Simulation summary

Formula	Space group	Method	Result
TlMnGaF6	P312	r2SCAN+U shifted to the HSE06 gap	direct absorption edge (α = 1 μm⁻¹) 5.63 eV; calculated optical absorption onset relative to E$_g$ 0.59 eV; direct absorption edge (α = 10 μm⁻¹) 6.73 eV; α$_{direct}$ at λ = 589 nm 0.00 per μm; ideal solar cell efficiency for a 0.5 μm thick absorber with direct absorption only 0.0 %
Zn$_2$In$_2$O$_5$	P6$_3$/mmc, no. 194	DFT (r2SCAN)	mean Bader basin volume V$_{Bader}$ of Zn 11.0 Å³; mean Bader basin volume V$_{Bader}$ of In 12.5 Å³; mean Bader basin volume V$_{Bader}$ of O 13.8 Å³